Calculated properties

Task: estimate the r²SCAN+rVV10 result for the reaction In-O + H2 → In-H + H-O of one molecule with one In-O bond in InGaZnO4 (amorphous) (at one 2.18 Å bond picked as typical, with the attacked In bonded to 5 O, and the leaving O to 1 Ga, 1 Zn and 1 In at angles of 114° and 126° to the bond, at the transition state) (remark: a learned potential made the glass; reducing the cations instead may be far more favourable).
Answer: Bader charge on the attacked In atom 1.86 e, q_Bader(leaving O) -1.27 e, Bader charge of the molecule-derived attacking H -0.37 e and q_Bader(transferred H) 0.37 e